With PBE, we obtain for an indium substitutional on zinc in VZn3 [Pm-3m, #221] (substitution level 1/24) a DOS near E_F (about ±0.4 eV) of 0.519 states/eV per atom.

Calculations on a neutral H interstitial in TiSi [Cmmm] (32-atom cell) with PBE yield a DOS near E_F (about ±0.4 eV) of 0.587 states/eV per atom.

Calculations on gray antimony (Sb) with rSCAN (remark: doubtful) yield a DOS near E_F (about ±0.4 eV) of 0.139 states/eV per atom.

Calculations on Pb5Sb [R32, #155] with SCAN yield a DOS near E_F (about ±0.4 eV) of 0.525 states/eV per atom.

Calculations on a neutral Ga-on-Sb antisite (next to 6 Li and 5 Zn) in Li2Zn2GaSb [Pm] (36-atom cell) with PBE+D3(BJ) yield a DOS near E_F (about ±0.4 eV) of 0.239 states/eV per atom.

Calculations on a gallium substitutional on lithium in Li2Sn5 [P4/mbm, #127] (substitution level 1/8) with PBEsol (remark: doubtful) yield a DOS near E_F (about ±0.4 eV) of 0.383 states/eV per atom.

With PBEsol, we obtain for a neutral arsenic monovacancy in AsGaInN [P3m1, #156] (supercell of 36 atoms) a DOS near E_F (about ±0.4 eV) of 0.105 states/eV per atom.

Calculations on Zr2AlP [Pmn21] with PBEsol yield a DOS near E_F (about ±0.4 eV) of 0.372 states/eV per atom.